Q: What does r2SCAN+U give for Sr₂CoSbO₆ (P1̄)?
A: The volumetric mass density is 6.06 g/cm^3 and the energy above the convex hull of competing phases is 5 meV atom⁻¹.

Task: estimate the r²SCAN result for ThIrSn (P6̄2m).
Answer: volumetric mass density 13.22 g/cm^3, energy above the convex hull of competing phases -131 meV atom⁻¹, crystal binding energy relative to isolated atoms 6.38 eV per atom and DOS(EF) 0.21 per eV per atom

Q: What does r²SCAN give for TbW₄C₄ (I4/m)?
A: The volumetric mass density is 13.86 g/cm^3, the energy above the convex hull of competing phases is 75 meV atom⁻¹ and the DOS(EF) is 0.43 per eV per atom.

Task: estimate the PBE result for MgAuGe (F4̄3m).
Answer: volumetric mass density 7.91 g/cm^3, energy above the convex hull of competing phases 51 meV atom⁻¹, crystal binding energy relative to isolated atoms 3.11 eV per atom and DOS(EF) 0.35 per eV per atom

Q: What does r2SCAN+rVV10 give for CsNaSn₂O₃ (R32)?
A: The volumetric mass density is 4.67 g/cm^3, the energy above the convex hull of competing phases is 75 meV atom⁻¹ and the crystal binding energy relative to isolated atoms is 4.07 eV per atom.

Q: What does r2SCAN+rVV10 give for TlOCl (Pmmn)?
A: The volumetric mass density is 6.78 g/cm^3, the energy above the convex hull of competing phases is -1 meV atom⁻¹ and the crystal binding energy relative to isolated atoms is 3.06 eV per atom.

Q: What does PBE give for TcPdAl₂ (Fm3̄m)?
A: The volumetric mass density is 7.61 g/cm^3, the energy above the convex hull of competing phases is 42 meV atom⁻¹, the crystal binding energy relative to isolated atoms is 4.99 eV per atom and the DOS(EF) is 0.35 per eV per atom.

Task: estimate the r²SCAN result for ScH₃ (Fm3̄m).
Answer: volumetric mass density 2.98 g/cm^3, energy above the convex hull of competing phases 114 meV atom⁻¹, crystal binding energy relative to isolated atoms 3.25 eV per atom and DOS(EF) 0.19 per eV per atom

Task: estimate the r2SCAN+rVV10 result for Ba₂N₂Cl (C2/c).
Answer: volumetric mass density 4.85 g/cm^3, energy above the convex hull of competing phases -62 meV atom⁻¹, crystal binding energy relative to isolated atoms 4.59 eV per atom and DOS(EF) 0.33 per eV per atom

Task: estimate the PBE result for LiRhPd₂Bi₂ (P3m1).
Answer: volumetric mass density 10.90 g/cm^3, energy above the convex hull of competing phases 50 meV atom⁻¹, crystal binding energy relative to isolated atoms 3.59 eV per atom and DOS(EF) 0.49 per eV per atom

Q: What does r2SCAN+rVV10 give for HfTaSe (P4/nmm)?
A: The volumetric mass density is 12.21 g/cm^3, the energy above the convex hull of competing phases is 44 meV atom⁻¹, the crystal binding energy relative to isolated atoms is 6.78 eV per atom and the DOS(EF) is 0.62 per eV per atom.

Task: estimate the r2SCAN+rVV10 result for Cu₃VO₄ (I4̄2m).
Answer: volumetric mass density 5.59 g/cm^3, energy above the convex hull of competing phases 64 meV atom⁻¹ and crystal binding energy relative to isolated atoms 4.95 eV per atom

Task: estimate the r²SCAN result for VCoP2 (P-3m1).
Answer: volumetric mass density 5.50 g/cm^3, energy above the convex hull of competing phases 58 meV atom⁻¹, crystal binding energy relative to isolated atoms 4.73 eV per atom and DOS(EF) 0.52 per eV per atom

Task: estimate the PBE result for Ba₂AuBi₂ (Imm2).
Answer: volumetric mass density 7.67 g/cm^3, energy above the convex hull of competing phases 72 meV atom⁻¹, crystal binding energy relative to isolated atoms 3.15 eV per atom and DOS(EF) 0.42 per eV per atom

Task: estimate the r²SCAN result for Ra₂H₃Br (P3̄m1).
Answer: volumetric mass density 6.13 g/cm^3, energy above the convex hull of competing phases 1 meV atom⁻¹ and crystal binding energy relative to isolated atoms 2.95 eV per atom

Q: What does PBEsol give for SrSmO(BO₃) (Amm2)?
A: The volumetric mass density is 5.36 g/cm^3.

Q: What does PBE give for VRe₂B₄ (Immm)?
A: The volumetric mass density is 12.05 g/cm^3, the energy above the convex hull of competing phases is 134 meV atom⁻¹, the crystal binding energy relative to isolated atoms is 6.98 eV per atom and the DOS(EF) is 0.40 per eV per atom.

Task: estimate the r²SCAN result for CaIn3 (Pm-3m).
Answer: volumetric mass density 6.22 g/cm^3, energy above the convex hull of competing phases 31 meV atom⁻¹, crystal binding energy relative to isolated atoms 2.73 eV per atom and DOS(EF) 0.40 per eV per atom

Q: What does r²SCAN give for SrCu₂Sb₂ (P4/nmm)?
A: The volumetric mass density is 6.79 g/cm^3, the energy above the convex hull of competing phases is -2 meV atom⁻¹, the crystal binding energy relative to isolated atoms is 3.44 eV per atom and the DOS(EF) is 0.29 per eV per atom.

Q: What does r²SCAN give for Li₂SrAl₄ (R3̄m)?
A: The volumetric mass density is 2.31 g/cm^3, the energy above the convex hull of competing phases is 44 meV atom⁻¹, the crystal binding energy relative to isolated atoms is 2.96 eV per atom and the DOS(EF) is 0.38 per eV per atom.

Task: estimate the r²SCAN result for MoRe₂Tc₃ (P6̄2m).
Answer: volumetric mass density 14.42 g/cm^3, crystal binding energy relative to isolated atoms 6.49 eV per atom and DOS(EF) 1.059 per eV per atom

Q: What does r2SCAN+rVV10 give for Cs2AgCuI4 (P-4m2)?
A: The volumetric mass density is 5.17 g/cm^3, the energy above the convex hull of competing phases is 25 meV atom⁻¹ and the crystal binding energy relative to isolated atoms is 2.83 eV per atom.

Task: estimate the PBEsol result for K4HgC16 (P-3m1).
Answer: volumetric mass density 2.29 g/cm^3 and DOS(EF) 0.37 per eV per atom

Task: estimate the r²SCAN result for Th₃In₂ (P4/mbm).
Answer: volumetric mass density 9.94 g/cm^3 and crystal binding energy relative to isolated atoms 4.81 eV per atom

Q: What does r2SCAN+rVV10 give for LiZnPS₄ (I4̄)?
A: The volumetric mass density is 2.79 g/cm^3, the energy above the convex hull of competing phases is 12 meV atom⁻¹ and the crystal binding energy relative to isolated atoms is 3.51 eV per atom.

Task: estimate the r²SCAN result for Cd₃Si₈C₈ (P3m1).
Answer: volumetric mass density 4.74 g/cm^3, energy above the convex hull of competing phases 30 meV atom⁻¹, crystal binding energy relative to isolated atoms 5.56 eV per atom and DOS(EF) 0.05 per eV per atom

Q: What does r²SCAN give for K3AgTi2O6 (Amm2)?
A: The volumetric mass density is 3.78 g/cm^3 and the crystal binding energy relative to isolated atoms is 4.98 eV per atom.

Q: What does r²SCAN give for BaIn (Pm3̄m)?
A: The volumetric mass density is 5.40 g/cm^3.

Q: What does r2SCAN+rVV10 give for ScHg₄H₃ (P3m1)?
A: The volumetric mass density is 10.19 g/cm^3, the energy above the convex hull of competing phases is 103 meV atom⁻¹, the crystal binding energy relative to isolated atoms is 1.99 eV per atom and the DOS(EF) is 0.05 per eV per atom.

Task: estimate the r2SCAN+rVV10 result for AlHfTe (P4/nmm).
Answer: volumetric mass density 8.51 g/cm^3, energy above the convex hull of competing phases 190 meV atom⁻¹, crystal binding energy relative to isolated atoms 4.88 eV per atom and DOS(EF) 0.46 per eV per atom

Q: What does r²SCAN give for Cs₂TeO₄ (P4₁22)?
A: The volumetric mass density is 5.01 g/cm^3, the energy above the convex hull of competing phases is 28 meV atom⁻¹ and the crystal binding energy relative to isolated atoms is 3.65 eV per atom.

Q: What does PBEsol give for ScBi (P6₃/mmc)?
A: The volumetric mass density is 7.97 g/cm^3 and the DOS(EF) is 0.23 per eV per atom.